First-principles data

hybrid DFT (HSE06) run on Sc2Se3 (scandium sesquiselenide) (Pnma) finished: computed band-gap energy = 0.94 eV; vs lab value: Sc2Se3 (Fddd): band gap 2.13 eV
DFT (r2SCAN) run on LiBi4Nb3O14 (C2/c), +4.5% shear strain between [001] and [010] finished: computed band-gap energy = 3.19 eV; vs lab value: unstrained LiBi4Nb3O14 (C2/c): band gap 3.0 eV
DFT (PBEsol) run on Mo8Cr (I4/mmm), +2% (001) biaxial strain finished: computed band-gap energy = 0.00 eV
DFT (r2SCAN) run on YZnGa (Imm2), [001] axis strained uniaxially by -1% finished: computed band-gap energy = 0.00 eV
optB88-vdW run on Sr2FeO3Cl (P4/nmm) finished: computed band-gap energy = 0.00 eV
hybrid DFT (HSE06) run on Ga2Al2SbAs3 (P3m1) finished: computed band-gap energy = 0.78 eV
DFT (PBEsol) run on Ni2AuIn2 (P3m1) finished: computed band-gap energy = 0.00 eV
DFT (PBEsol) run on NiAu (R-3m) finished: computed band-gap energy = 0.00 eV